Calculated properties

Formula	Symmetry	System	Method	Calculated smallest direct gap [eV]
BaTeSe2	C2/c	(001) surface, 7.2 Å film	HSE12	1.504